Calculated properties

With rev-vdW-DF2, we obtain for Ir_Rh in the outermost atomic layer of Rh(100) a height of Ir above the clean surface's top atoms of -0.03 Å, a displacement of Ir from the lattice site of 0.03 Å, a distance from Ir to the nearest Rh of 2.63 Å, a Bader charge of Ir of -0.16 e and a largest displacement of a host atom of 0.03 Å.